Simulation summary

| Formula | Space group | System | Method | Density of states within about 0.4 eV of the Fermi level [states/eV per atom] |
|---|---|---|---|---|
| fluorite-type NbH2 | Fm-3m | neutral hydrogen vacancy, 48-atom cell | DFT-LDA | 0.346 |
| ZrSe3 | P21/m | - | rev-vdW-DF2 | 0.122 |
| D023 HfAl3 | - | niobium at the hafnium position, 25% Nb | r2SCAN meta-GGA | 0.296 |
| Hf3TaNb2N6 | P3m1 | sulfur at the nitrogen position (site 1 of 6), 16.7% S | vdW-DF-C09 | 0.328 |